Calculated properties

| formula | space group | case | method | remark | result |
|---|---|---|---|---|---|
| gaseous CClBr3 | - | name: tribromochloromethane | G0W0@ωB97X-D3(BJ)//ωB97X-D3(BJ) | not checked against measurements | negative of the energy of occupied level 8 relative to vacuum, counted from the highest, degenerate levels grouped 25.1 eV; negative of the energy of occupied level 9 relative to vacuum, counted from the highest, degenerate levels grouped 25.7 eV; negative of the energy of occupied level 10 relative to vacuum, counted from the highest, degenerate levels grouped 28.5 eV |
| amorphous In2O3 | - | O atom (bonded to 3 In; 2.84 Å from the defect) at an O vacancy holding two H (charge 0; as two H on metals; the missing O was bonded to 4 In; nearest metals In at 2.0 Å, In at 2.2 Å, In at 2.3 Å, In at 2.4 Å and In at 3.3 Å) | HSE06 on r2SCAN geometries | such values missed their lab check; a learned potential made the glass | ¹⁷O quadrupolar coupling constant C_Q 5.26 MHz |
| beta-Ga2O3 | C2/m, monoclinic | (Be_Ga–Va_O) defect complex, charge +1, at a 4-fold site of Ga and a 3-fold site of O, Cs symmetry, local vibrational mode: the 2nd highest of 2 | r2SCAN | its lab check passed, but had no case like this | ν_harm 903 cm^-1 |
| single Ge vacancy in the near-interface region of SiO2 on (001)-oriented Ge | - | Ge side of interface 1, 4.9 Å in, site bound to 4 Ge | HSE06 | one site in one model; shallow levels aren't counted | stable charge state at the Ge VBM 0.00 e; stable charge state with the Fermi level at the conduction band minimum of Ge -2 e |
| bare (10-10) face of Ru | - | recoil ejection of Ru from the surface, kick along the outward normal to the outermost Ru, 8 Ru-Ru bonds to the surface, 0.92 nm² cell at 0 K | r2SCAN molecular dynamics | not checked against measurements; r2SCAN probably overstates the slab's magnetism | estimated outward kinetic energy Ek retained by the ruthenium atom after ejection by a recoil of 8.388 eV 0.35 eV; estimated outward kinetic energy Ek retained by the ruthenium atom after ejection by a recoil of 11.06 eV 3.08 eV |
| SiF3-NHSi(OH)3 + H2O reaction in aqueous solution (Si–N cleavage, silicon nitride cluster model) | - | in neat water with 3 additional explicit waters, associative route | ωB97M-V/SMD//B3LYP-D4 | this method missed its lab check | electronic energy of INT3 (adduct) relative to the separated reactants -83.8 kJ/mol; Eel(product complex) − Eel(separated reactants) -121.7 kJ/mol |
| h-BN | P63/mmc, hexagonal | (C_N–C_N) defect complex, at the measured lattice, charge +1, spin 1/2, about C2v symmetry, nucleus: N with 3 B at 1.44 Å, 2.59 Å from the atom with the most spin | HSE06 | - | nitrogen-14 hyperfine interaction tensor eigenvalue closest to zero -1.22 MHz; ¹⁴N A-tensor eigenvalue of intermediate magnitude -1.51 MHz; A(¹⁴N) principal value (largest in magnitude) 14.7 MHz; core contribution to A_iso(¹⁴N) -5.43 MHz |
| wurtzite CdS | P63mc | interstitial Pd | HSE06 | a lower state may be missing; a further charge may be stable; a charge may not be stable; this method missed its lab check | highest stable charge state 2 e |